Simulation summary

Task: estimate the r²SCAN result for AsSAt in P21/m.
Answer: average nearest-neighbor distance at the 3-coordinate As site 2.476 Å

Task: estimate the HSE06 result for Ta2MoN3 in R32.
Answer: longitudinal sound velocity vl (polycrystalline) 7.139 km s⁻¹, S-wave velocity of the polycrystalline material 4.117 km s⁻¹ and ΘD (elastic) 623.2 K

Q: What does DD-r2SCANH give for Mg3ZnO4 in C2/m?
A: The theoretical minimum direct energy gap is 7.153 eV.

Task: estimate the r2SCAN+D3(BJ) result for bismuth selenochloride in Cmc2_1.
Answer: length of lattice vector a 4.101 Å, lattice constant b 7.101 Å, unit cell dimension c 12.27 Å, calculated density 6.009 g cm⁻³, mean distance to the closest neighbouring atom 2.866 Å and average distance d_avg from Cl to the 3 nearest atoms 2.936 Å

Q: What does optB88-vdW give for ScTaIr2 in Cmmm?
A: The formation energy per atom is -0.79 eV atom⁻¹.

Task: estimate the PET-MAD-S 1.6+D3(BJ) (machine-learned potential) result for RbSnAlF6 in P1 (remark: doubtful).
Answer: lowest zone-centre optic mode frequency (negative when imaginary) 28.87 cm^-1

Q: What does LAK give for RuPt2Ag in P4/mmm?
A: The theoretical band gap is 0.00 eV.

Q: What does PBEsol give for Cd4S2SeTe in I-42m?
A: The theoretical minimum direct energy gap is 0.586 eV.

Q: What does MACE-MPA-0 (machine-learned potential) give for ZrRu4Si3 in P4/mmm?
A: The incompressibility is 271 GPa.

Task: estimate the PBEsol result for Ag2AuTeSe3Br in Cm (remark: doubtful: the gap is so narrow that the bands may be inverted).
Answer: electron effective mass m* 0.11 m₀

Q: What does PBEsol give for Zn4Cu2Ga in I4/mmm (remark: without LO-TO splitting)?
A: The maximum zone-center phonon frequency (no LO-TO splitting) is 258 cm^-1.

Q: What does r²SCAN give for Ni5GeAl in P4/mmm?
A: The formation energy per atom is -0.15 eV atom⁻¹.

Q: What does MS1 give for In3NAsSb in Cm?
A: The density of states within about 0.4 eV of the Fermi energy is 0.171 states/eV per atom.

Q: What does PET-OMAD-S (machine-learned potential) give for Rb2NaIrF6 in Fm-3m?
A: The atomic volume is 15.5 Å³/atom.

Q: What does HISS give for Ca3Pd2 in Immm (cell parameters taken from Ca3Ag2)?
A: The density of states within about 0.2 eV of the Fermi energy is 0.484 states/eV per atom.

Q: What does PBEsol+DMFT give for Ti2Cu4Ni2B in I4/mmm?
A: The theoretical band gap is 0.00 eV.